Si(111) covered by 1 ML H (one per top Si atom), etch step (*Si)GeHF2 + H2O(g) → *SiH + GeHF2(OH)(g) (H2O breaking the last Ge-Si back bond), 1.15 nm² supercell | r2SCAN+rVV10 | length of the new Si-H bond in the product: 1.50 Å
wurtzite ZnO, palladium interstitial, growth conditions chosen to minimise the dopant's formation energy, Pd chemical potential 0 eV referenced to the element | r2SCAN with HSE06 band edges (remark: a lower state may be missing; the defect may not keep this charge in a larger cell; an unsure finite-size correction; not checked against measurements) | formation energy with Fermi level at valence band top (charge +4): 1.54 eV
polar Pca2₁ phase of ZrO₂ with 3.12 cat.% Sr and compensating vacancies on 1.56% of O sites, epitaxially strained to the (111) plane of the polar phase at +2% biaxial strain, in its own lowest-energy orientation, single Zr₃₁SrO₆₃ SQS | DFT-LDA (remark: not checked against measurements) | calculated band gap (counting any defect levels): 3.49 eV
amorphous In-Ga-Zn oxide (In:Ga:Zn = 4:2:3), Zn atom (neighbours O at 1.91, 1.99, 2.00 and 2.03 Å; nearest metal Zn at 2.76 Å; 2.0 Å from the defect) at an O vacancy (charge +2; the missing O was bonded to 2 In, 1 Ga and 1 Zn; nearest metals Zn at 2.0 Å, In at 2.3 Å, In at 2.4 Å, Ga at 2.5 Å and Ga at 2.7 Å) | r2SCAN meta-GGA (remark: not checked against measurements; a learned potential made the glass; without the cell's charged background, about 0.2 eV higher per unit of positive charge; with the core hole its sign may differ) | initial-state Zn 1s binding-energy shift (relative to its element's mean in the defect-free film): 0.68 eV | initial-state Zn 1s binding-energy shift (relative to the same atom without the defect): 0.90 eV
cubic ZnTe, magnesium interstitial, each chemical potential set to the energy per atom of the pure element | HSE06 hybrid DFT (remark: a lower state may be missing; not checked against measurements) | formation energy with Fermi level in mid gap: 1.31 eV | most stable charge with Fermi level in mid gap: 2 e | formation energy with Fermi level at valence band top (charge +2): -1.02 eV
amorphous InGaZnO4 (cooled at 270 K/ps) | HSE06 hybrid DFT (remark: a learned potential made the glass; not checked against measurements) | mean electron effective mass: 0.267 m_e
shandite-type Pd₃Tl₂S₂, r²SCAN geometry | DFT (PBEsol) | mean Fermi velocity: 4.09 ×10⁵ m/s
amorphous AlOF, reaction Al* + 3 F* + 2 CH4(g) → Al vacancy + AlF(CH3)2(g) + 2 HF(g) at a top Al atom (originally bonded to 4 F and 2 O), in a rebuilt form of the surface, 1.39 nm² cell | HSE06-D3(BJ)//r2SCAN+rVV10 (remark: r2SCAN+rVV10 missed its lab check on which materials etch; one site of one small amorphous model) | overall reaction energy per atom removed: 8.81 eV